Computed values

| formula | space group | functional | result |
|---|---|---|---|
| CrNa4O6Sb | C2 | r²SCAN+U | absolute local spin moment on Cr including SOC 2.49 μ_B |
| Cs2Np2VSe6 | C2/m | r²SCAN+rVV10 | saturation magnetic polarisation Js 0.29 T |
| CuInMg | Pnma | r2SCAN | N(EF) 0.31 per eV per atom |
| B2Er3Ni13 | P6/mmm | r2SCAN | largest local spin moment inside an atomic sphere, neglecting 4f moments 0.50 μ_B |
| C6H8Ag2N4O6S | P-1 | r²SCAN+rVV10 shifted to the HSE06 gap | calculated absorption onset energy minus bandgap 0.14 eV; E_onset (direct absorption, α = 10/μm) 4.26 eV; direct-transition absorption coefficient α(589 nm) 0.00 per μm; ideal solar cell efficiency η (thickness L = 0.5 μm, direct absorption) 6.8 % |
| TiCrC | P-62m | r2SCAN | mean Bader effective charge QB of Ti 1.40 e; mean Bader effective charge QB of Cr 0.41 e; mean Bader effective charge QB of C -1.80 e |
| CaHgCl2 | R-3m | HSE06 | calculated direct band gap 3.87 eV; calculated Eg (with SOC) 3.44 eV; calculated spin-orbit-corrected direct band-gap energy 3.76 eV |
| C14H14CdN4S2 | P21/c | r²SCAN+rVV10 | CBM effective mass 4.00 m0 |
| AuSn4Te5 | I4/mmm | r²SCAN+rVV10 | imaginary dielectric function ε2 (interband only) at 3 eV 14; imaginary dielectric function ε2 (interband only) at 5 eV 3.1 |
| ilmenite-type Cl3MnNa | - | r²SCAN+U | CBM effective mass 9.00 m0 |
| GaMgPdZn2 | Cmcm | r2SCAN | average Bader volume per Mg atom 6.4 Å³; average Bader volume per Pd atom 22.1 Å³; average Bader volume per Zn atom 15.6 Å³; average Bader volume per Ga atom 20.4 Å³ |
| CaGa2I6 | R3 | r²SCAN+rVV10 | nearest-neighbour Ga–Ga distance 2.38 angstrom; first-neighbor distance r(Ga–I) 2.61 angstrom; first-neighbor distance r(Ca–I) 3.17 angstrom |
| LiO20Pa9 | P-1 | r2SCAN | plasma energy ħω_p 0.71 eV; √⟨v_F²⟩ 0.82 ×10⁵ m/s; λ × ρ0 87.9 ×10⁻¹⁶ Ω m²; minimum unscreened plasma frequency 0.58 eV; maximum plasma frequency 0.87 eV; ρ0λ along the best axis 63.0 ×10⁻¹⁶ Ω m² |
| Tm5Tl3 | P63/mcm | r2SCAN | mass per unit volume 11 g/cm^3 |
| CuNi2Y2 | C2/c | r2SCAN | mean Bader effective charge QB of Y 1.51 e; mean Bader effective charge QB of Ni -1.10 e; mean Bader effective charge QB of Cu -0.82 e |
| Y4GaSbTe2 | P2/m | r²SCAN+rVV10 | N(EF) 0.25 per eV per atom |
| AgCrS4Zr | P2 | r2SCAN | net magnetic moment μ 0.00 Bohr magnetons per atom |
| LaNi4Sn2Y | P-6m2 | r2SCAN | optical absorption per unit volume of a small spherical particle in water between 400 and 700 nm 23 μm²/μm³; optical absorption per unit volume of a small spherical particle in water between 700 and 1350 nm 8.5 μm²/μm³ |
| In3LaMg2 | P63/mmc | r2SCAN | La 5d PDOS at EF (states/eV/La atom) 0.84; La 4f PDOS at EF (states/eV/La atom) 0.11; In 5s PDOS at EF (states/eV/In atom) 0.090; In 5p PDOS at EF (states/eV/In atom) 0.45 |
| Al3Cl12Y | P3112 | r²SCAN+rVV10 | electron DOS effective mass 14 m0; conduction band effective density of states Nc at room temperature 1.3e+21 per cm³; CB1–CB2 separation 0.00 eV; valence-band hole effective mass 42 m0; valence band DOS mass 14 m0; valence band effective density of states Nv at room temperature 1.3e+21 per cm³ |
| SeTe3 | Im-3m | r²SCAN+rVV10 | imaginary dielectric function ε2 (interband only) at 0.5 eV 115; imaginary dielectric function ε2 (interband only) at 0.75 eV 37; imaginary dielectric function ε2 (interband only) at 1 eV 14; imaginary dielectric function ε2 (interband only) at 1.25 eV 7.2; imaginary dielectric function ε2 (interband only) at 1.5 eV 4.2; imaginary dielectric function ε2 (interband only) at 2 eV 2.0 |
| Cs2H7KMg2 | I4/mmm | HSE06 | calculated direct band gap 4.26 eV; calculated Eg (with SOC) 4.22 eV |
| C16H14INO | P21 | r²SCAN+rVV10 | ΔEf 0.01 eV/atom |
| YMn6Ge6 | Immm | r2SCAN | ΔEf -0.27 eV/atom |